First-principles data

A C-for-O substitution in monoclinic HfO₂ [P2₁/c, #14] (O site with 3 Hf ligands, mean bond length 2.08 Å, net spin moment 1 μB when the charge is +5 and 0 μB when it is +4) was studied in r2SCAN meta-GGA (remark: it has rearranged away from the named sites; one charge is never the lowest (negative U); other motions may carry the capture; one vibration describes it poorly; the carrier changes its orbital on the way; from an extrapolated curve; such barriers missed their lab check, and real ones can be far lower), where its Marcus barrier for electron capture in charge state +5 equals 0.11 eV.
the gas-phase reaction BHMe2 → BMe2 + H was studied in a collision-limit estimate on ωB97M(2)//PBE0-D3(BJ) (remark: not checked against measurements), where its log10 k_∞ (s⁻¹), upper bound, 200 °C equals -31.3, its log10 k_∞ (s⁻¹), upper bound, 300 °C equals -22.8 and its log10 k_∞ (s⁻¹), upper bound, 400 °C equals -16.9.
The reaction Zr(acac)* + 3 F* → Zr vacancy + ZrF3(acac)(g) at a top Zr atom (originally bonded to 6 F) on ZrF₄ (amorphous) (lateral cell area of 1.39 nm²) was studied in RPBE//r2SCAN+rVV10 (remark: not checked against measurements; one site of one small amorphous model), where its energy required for desorption of the etch product equals 1.13 eV.
SiH₃CH₃(ads) on TiSi₂(021) (C49 structure, Si termination, a < c < b) was studied in r2SCAN+rVV10//rev-vdW-DF2 (remark: the same calculation in rev-vdW-DF2 missed its lab check on binding energies), where its Gibbs adsorption energy within the harmonic approximation at 200 °C and 10 Pa equals 0.79 eV, its Gibbs adsorption energy within the harmonic approximation at 300 °C and 10 Pa equals 1.01 eV and its Gibbs adsorption energy within the harmonic approximation at 400 °C and 10 Pa equals 1.23 eV.
Within r2SCAN-D4//ωB97X-D3(BJ), the gas-phase dissociative electron attachment e⁻ + Al(OEt)3 → Al(OEt)2⁻ + OEt (remark: not checked against measurements; a structure keeps a stray imaginary mode) is found to have a thermodynamic threshold (T = 0 K) of 3.21 eV.
Within r2SCAN+rVV10, SiH3(NMe2) adsorbed on bare amorphous InGaZnO4 (non-dissociative adsorption, θ = 0.86 nm⁻²) (remark: not checked against measurements; one small patch, and a learned potential made the glass; at best metastable, as a reacted form is lower in r2SCAN+rVV10) is found to have an E_ads (negative for stable adsorption) of -2.23 eV.
Within optB88-vdW//r2SCAN+rVV10, iodoethane adsorbed on methylated amorphous SiO2 (a model of SiOCH), with 2.8 Si-CH3 and 1.4 OH per nm² (1.45 nm² cell) (remark: not checked against measurements; one patch of a glass that a learned potential made; the slab may have a lower form) is found to have an adsorption energy for molecular (undissociated) adsorption, negative if favourable of -0.73 eV.
Within r2SCAN meta-GGA, cubic SiC [F4̄3m, #216] (tensile loading in the [100] direction, uniaxial stress state) is found to have a bond distance r_Si–C (bond with the largest elongation, ε_tensile = 12.5%) of 1.944 angstrom, a bond distance r_Si–C (bond with the largest elongation, ε_tensile = 15%) of 1.959 angstrom, a bond distance r_Si–C (bond with the largest elongation, ε_tensile = 17.5%) of 1.975 angstrom, a bond distance r_Si–C (bond with the largest elongation, ε_tensile = 20%) of 1.993 angstrom, a bond distance r_Si–C (bond with the largest elongation, ε_tensile = 22.5%) of 2.011 angstrom and a bond distance r_Si–C (bond with the largest elongation, ε_tensile = 25%) of 2.031 angstrom.
Within DD-PBE0 on HSE06 geometries, a P–H defect pair (P_Si–Hᵢ) in sinoite (Si₂N₂O) (charge -1, spin 1/2, about C1 symmetry, nucleus: Si with 1 O at 1.64 Å and 3 N at 1.70 to 1.72 Å, 2.73 Å from the atom with the most spin) (remark: this charge is never the stable one; the isotropic part lacks core polarization) is found to have a ²⁹Si Fermi contact term of -20.1 MHz and an anisotropic part b of the silicon-29 hyperfine interaction (where A∥ = a + 2b) of -1.72 MHz.
Within r2SCAN meta-GGA, B3-type AlN with cation-site occupancies of 16.7% Mg and 8.33% Ta (fully relaxed Al₃₆Mg₈Ta₄N₄₈ supercell, one special quasi-random structure) (remark: not checked against measurements) is found to have a unit-cell dimension a of 4.466 angstrom.
Within PBE0-D3(BJ)//ωB97X-D3(BJ), gas-phase CH₂FCH₂F fragmenting into CH₂FCHF and atomic hydrogen (parent molecule: 1,2-difluoroethane) (remark: not checked against measurements) is found to have a bond cleavage energy at 0 K of 4.02 eV.
the reaction IrCl(CO)3(g) → Ir(s) + 1/2 Cl2(g) + 3 CO(g) was studied in optB88-vdW//rev-vdW-DF2 (remark: this method missed its lab check, putting depositions too far uphill), where its electronic energy of reaction equals 2.81 eV, its free energy change of the reaction at 200 °C, 1 bar of each gas equals 1.06 eV, its free energy change of the reaction at 300 °C, 1 bar of each gas equals 0.72 eV and its free energy change of the reaction at 400 °C, 1 bar of each gas equals 0.40 eV.